Simulation summary

## ScAl2C2 (space group P-3m1)
GGA-PBEsol results
crystal density: 3.56 g/cm^3
formation energy ΔE_cp relative to the most competing phases: 56 meV atom⁻¹
electronic DOS g(E_F): 0.21 per eV per atom

## CdAuCs6 (space group Amm2, orthorhombic)
r2SCAN+rVV10 results
remark: the magnetic order is undecided
magnetic moment per atom: 0.1 μB/atom

## AuCa2P (space group Fm-3m, cubic)
r²SCAN results
crystal density: 5.66 g/cm^3
formation energy ΔE_cp relative to the most competing phases: 89 meV atom⁻¹
cohesive energy per atom: 3.78 eV per atom

## BaNi2P8 (space group I4/mmm)
r²SCAN results
highest zone-centre vibrational wavenumber excluding the longitudinal-optical (LO) shift: 532 1/cm
lowest optical phonon frequency: -10 1/cm

## In3CaF8 (space group Pm-3m, cubic)
r2SCAN+rVV10 results
E_form: -2.8 eV per atom

## Pt3CuO4 (space group Cmmm, orthorhombic), (201) surface
r2SCAN+rVV10 results
work function Φ: 5.5 eV

## Nb4TaNi4Sb3O24 (space group Cmm2, orthorhombic)
Meep, on r2SCAN+U with the gap of HSE06 results
wire-grid polarization extinction ratio (PER) at 193 nm: 47.1 dB
wire grid polariser transmission at 193 nm: 28 %

## Ti2Nb2O9 (space group Pmmn), (110) surface
r²SCAN results
ionization energy: 7.3 eV